| compound | space group | functional | formation energy [eV/atom] |
|---|---|---|---|
| InAl2P2N | P3m1, #156 | PET-OMAD-S (machine-learned potential) | -0.43 |
| BaSrCaFeS6 | F-43m, #216 | DFT (r2SCAN) | -1.32 |